We ran r2SCAN-D4//ωB97X-D3(BJ) on the formation of the CO⁺/Mn(NH2)(CO)2⁻ ion pair in electron collisions with free Mn(NH2)(CO)3 molecules (remark: not checked against measurements; the double hybrid and the other functionals disagree; a ground state's spin is unsure) and found that its thermochemical threshold energy at 0 K is 14.24 eV.
When C on O's site in α-Al2O3 [R-3c] (net spin 0 μB at charge +4 and 1 μB at charge +3) is calculated with DFT-HSE06 (remark: it has rearranged away from the named sites; the same atoms are lower as another defect; an unsure charge correction), the mass-weighted displacement ΔQ between the charge states (+4/+3) is 1.91 amu^½ Å and the largest displacement of an atom between the charge states (+4/+3) is 0.27 Å.
When As on Si's site next to interstitial H in 4H-SiC [P63mc] (on the quasi-cubic site of Si, net spin 0 μB at charge +2 and 1 μB at charge +1, in a metastable form at charge +2) is calculated with DFT-r2SCAN (remark: one charge is never the lowest (negative U); the pair isn't bound at some charges; from an extrapolated curve; such values missed their lab check), the relaxation energy (charge +1, from the geometry of charge +2) is 2.50 eV.
When gaseous HfCl(OMe) (name: chloro(methoxo)hafnium) is calculated with binary-encounter-Bethe (BEB) theory on G0W0 levels//ωB97X-D3(BJ) (remark: not checked against measurements; the spin-orbit correction may lower a closed shell slightly too much), the total electron-impact ionization cross section at 50 eV is 13.3 Å², the total electron-impact ionization cross section at 70 eV is 13.7 Å², the total electron-impact ionization cross section at 100 eV is 13.1 Å², the total electron-impact ionization cross section at 200 eV is 10.2 Å², the total electron-impact ionization cross section at 500 eV is 5.93 Å² and the total electron-impact ionization cross section at 1000 eV is 3.58 Å².
We ran r2SCAN+rVV10 on the reaction O-SiMeCl2* + NH3 → O-SiMeCl(NH2)* + HCl (co-reactant's ligand exchange; following O-H* + SiMeCl3 → O-SiMeCl2* + HCl; the grafted Si is bonded to one O of the surface) on OH-terminated α-cristobalite SiO2(101) with 4.9 OH nm⁻² as single silanols (A_cell = 1.63 nm²) and found that its highest occupied level of the slab (before the step, relative to vacuum) is -7.94 eV, its lowest unoccupied level of the slab (before the step, relative to vacuum) is -1.35 eV, its highest occupied level of the slab (after the step, with any gaseous product gone, relative to vacuum) is -7.38 eV and its lowest unoccupied level of the slab (after the step, with any gaseous product gone, relative to vacuum) is -1.36 eV.
We ran DD-r2SCAN on Hg on Ge's site in rutile GeO2 [P42/mnm] (net spin 2 μB at charge 0 and 1 μB at charge -1) (remark: such values missed their lab check) and found that its relaxation energy (charge 0, from the geometry of charge -1) is 0.85 eV, its Huang Rhys factor (charge 0, from the geometry of charge -1) is 12, its effective phonon energy (charge 0, along the 0/-1 configuration coordinate) is 63 meV, its relaxation energy (charge -1, from the geometry of charge 0) is 0.91 eV, its Huang Rhys factor (charge -1, from the geometry of charge 0) is 12 and its effective phonon energy (charge -1, along the 0/-1 configuration coordinate) is 67 meV.
We ran PBEsol on rescaled r2SCAN geometries on Ar migration by the interstitial mechanism in Ni3Si [Pm-3m] (at rest Ar takes a site of Si and pushes that atom out) (remark: not checked against measurements; the lowest interstitial has a host atom off its site, which may take a high barrier to reach; in the undisturbed crystal it would dissolve less, bind to vacancies more strongly and perhaps move faster; the small cell strains the interstitial, raising its energy; the small cell strains the saddle, raising its energy; reaching this path from the most stable site may cost more) and found that its migration barrier for diffusion in three dimensions (without zero-point energy) is 0.42 eV and its migration barrier for diffusion in three dimensions (with zero-point energy from r2SCAN) is 0.41 eV.
When N on O's site next to interstitial Cu in monoclinic HfO2 [P21/c] (charge -1, spin 1/2, on the O site with 4 Hf at a mean 2.20 Å, about C1 symmetry, nucleus: N with 1 Cu at 2.11 Å and 4 Hf at 2.14 to 2.22 Å, part of the defect, 2.11 Å from the atom with the most spin) is calculated with PBEsol on HSE06 geometries (remark: this charge is never the stable one), the isotropic ¹⁴N hyperfine coupling a is 0.79 MHz, the axial ¹⁴N hyperfine coupling b (A∥ = a + 2b) is 0.66 MHz, the quadrupole coupling eQVzz/h of ¹⁴N is 1.20 MHz and the net spin on the atom (in its Voronoi cell) is 0.014 electrons.
We ran ωB97M-V//r2SCAN+rVV10 on O3 adsorbed on fluorinated bixbyite In2O3(111), with 10.1 F per nm² (coverage 0.56 per nm², intact) (remark: not checked against measurements; one of several forms of this termination) and found that its adsorption energy (negative if bound) is -0.51 eV.
When substitutional Ir on the Pt site in Pt-Al compound PtAl2 [Fm-3m] is calculated with PBEsol on r2SCAN geometries (remark: not checked against measurements), the solution energy (against bulk Ir and bulk Pt) is 0.64 eV.
We ran r2SCAN+rVV10//rev-vdW-DF2 on the reaction PtF6(g) + 3/2 CH3OH(g) → Pt(s) + 3/2 CO(g) + 6 HF(g) (remark: this method missed its lab check, putting depositions too far uphill) and found that its electronic reaction energy is -6.09 eV, its reaction free energy with each gas at 1 bar (200 °C) is -9.65 eV, its reaction free energy with each gas at 1 bar (300 °C) is -10.34 eV and its reaction free energy with each gas at 1 bar (400 °C) is -11.02 eV.
We ran DFT-r2SCAN on interstitial Pt in zinc-blende CdS [F-43m] and found that its Bader charge of the Pt atom (defect charge +2) is 0.18 e, its Bader charge of the Pt atom (defect charge +1) is -0.10 e and its Bader charge of the Pt atom (defect charge 0) is -0.30 e.
When tetragonal MoSi2(110) ∥ Ti(0001) coincidence interface with Mn on an Mo site (Mo site, d = 3.4 Å from interface, 0.71 nm²/solute atom, surface cells 4:9, twist θ = 0.1°, ε(Ti) = 2.8% and 2.5%) is calculated with DFT-r2SCAN (remark: not checked against measurements; an idealized interface, with no sites tried inside the Ti), the segregation energy from a substitutional site in bulk MoSi2 (negative if bound) is -0.22 eV.
When a surface Ru atom (bonded to H and 9 Ru, and to C of the adsorbate; level with the adsorbate-free surface's top heavy atom; one of 2 alike) beside intact adsorbed Pt(MeCp)Me3 on uncovered (0001) face of ruthenium (surface concentration Γ = 0.99 nm⁻²) is calculated with r2SCAN on r2SCAN+rVV10 geometries (remark: partly dissociated, with a bond stretched by over 18%; at best metastable, as a reacted form is lower), the Bader charge of Ru (ground state) is 0.02 e and the Bader charge of Ru (with the core hole, counting its charge) is -0.26 e.
When outward diffusion of F at the Si-terminated NiSi2(111) surface (the most weakly bound atom of an adsorbed layer of 5.9 F atoms/nm² (3 per cell), with the others left on the surface, from its most stable site up to 2.58 Å deep to that on the surface) is calculated with RPBE + harmonic transition-state theory on rescaled rev-vdW-DF2 geometries and vibrations (remark: not checked against measurements; a whole plane shifted sideways, so it may depend on the slab's size; the saddle leads to a state with another adatom moved), the log10 of the rate constant in s⁻¹ (200 °C) is 3.3, the log10 of the rate constant in s⁻¹ (300 °C) is 4.9 and the log10 of the rate constant in s⁻¹ (400 °C) is 6.0.
We ran DFT-HSE06 on a Si dangling bond (backed by three O) with added O near the interface of SiO2 on Si0.75Ge0.25(110) strained to Si (4.3 Å from interface 2 on the amorphous SiO2 side) (remark: one site in one model) and found that its net spin moment (charge state 0) is 1 μB, its length of the O atom's shortest bond, to Si (charge state 0) is 1.652 Å, its intrinsic atomic orbital (IAO) charge of the O atom (charge state 0) is -0.48 e and its largest Hirshfeld spin of one atom, on O (charge state 0) is 0.87 μB.
When SiH2I2* ⟶ SiHI2* + H* on a 6.3 nm⁻² Cl-precovered, Si-terminated PtSi(011) surface (b < a < c) (slab cell with a surface area of 1.58 nm²) is calculated with harmonic transition-state theory on RPBE//rev-vdW-DF2 (remark: the surface itself rearranges), the log10 of the backward rate constant in s⁻¹ (300 °C, per site at unit coverages) is 3.8 and the log10 of the reaction probability per collision from the gas (300 °C, if the layer doesn't block it) is -30.1.
We ran DFT (LDA) on a perovskite BaTiO3 supercell of 8 formula units with 2 Ba replaced by Gd and another 1 Ba removed (most stable configuration found, fully relaxed, P4mm symmetry, pseudocubic a ≤ b ≤ c) (remark: the same calculation in r2SCAN+rVV10 missed its lab check; functionals give different forms of the perovskite cell; the cell is polar, so this may be a frozen ferroelectric's response) and found that its soft-mode frequency along a is 186 cm-1, its soft-mode frequency along b is 186 cm-1, its soft-mode frequency along c is 184 cm-1, its soft-mode share of the ionic permittivity along a is 0.33, its soft-mode share of the ionic permittivity along b is 0.33 and its soft-mode share of the ionic permittivity along c is 0.30.
When a N-on-B antisite defect in h-BN [P63/mmc] (at the measured lattice, charge -1, spin 1/2, about Cs symmetry, nucleus: B with 3 N at 1.43 to 1.44 Å, 2.43 Å from the atom with the most spin, mean of 2 alike) is calculated with DD-PBE0 on HSE06 geometries (remark: a lower, rearranged state exists), the isotropic ¹¹B hyperfine coupling a is 15.5 MHz, the axial ¹¹B hyperfine coupling b (A∥ = a + 2b) is 2.11 MHz, the quadrupole coupling eQVzz/h of ¹¹B is 3.58 MHz and the net spin on the atom (in its Voronoi cell) is 0.012 electrons.
We ran B3LYP-D4/C-PCM on the first intermediate in the aqueous cleavage of the Al-N bond of Al(NH2)2(NH3)-NHAl(NH2)2(NH3) (a cluster model of AlN) by F⁻ (3 further explicit waters, etchant at 1 mol/L, a path on which the metal first binds the new group; at this point: with the bond whole and a new group other than water on the metal) and found that its Al-N distance (bond to the leaving group) is 1.950 Å, its Al-F distance (new bond) is 1.849 Å and its angle between the new bond and the bond to the leaving group is 90 degrees.
We ran HSE06 band edges on the r2SCAN+rVV10 line-up on a shorted capacitor of polar (Pca21) Hf0.5Zr0.5O2 (001) between RuAl(110) electrodes (8 cation planes thick, ordered alloy, CsCl-type RuAl strained to fit the film, abrupt single-domain model, polarization counted from cubic fluorite, with 1/2 F added for each outermost cation at its top interface, polarized toward the top interface) (remark: this method missed its lab check) and found that its electron barrier (interface that the polarization points away from) is 2.12 eV, its electron barrier (interface that the polarization points toward) is 2.60 eV, its hole barrier (interface that the polarization points away from) is 3.65 eV and its hole barrier (interface that the polarization points toward) is 3.16 eV.
We ran HSE06 on r2SCAN geometries on an O atom (bonded to 2 In and 2 Zn; 3.80 Å from the defect) at interstitial H (charge +1; as a hydroxyl; nearest metals In at 2.5 Å, Zn at 2.5 Å, Zn at 2.6 Å, Zn at 2.8 Å and Zn at 2.8 Å) in a-In-Zn-O (cation ratio In:Zn = 1:5) (remark: such values missed their lab check; a learned potential made the glass; includes a lasting rearrangement of the glass) and found that its quadrupole coupling C_Q of ¹⁷O is 2.85 MHz.
We ran RPBE on r2SCAN geometries on Re on Ti's site in amorphous Ti38B25N37 (mean over sites) (remark: not checked against measurements; a learned potential made the glass; sites were chosen for an easy hop of the host's atom) and found that its binding energy to a neighbouring Ti vacancy (positive if they attract) is -0.13 eV.
When MoH2Cp2 adsorbed on Mo(321) precovered with 10.8 NH per nm² (1.67 nm² cell) is calculated with rev-vdW-DF2 (remark: this method missed its lab check on clean surfaces; a pose with a barely broken bond is lower; an adsorbed state may be short-lived), the adsorption energy (negative if bound) is -0.51 eV.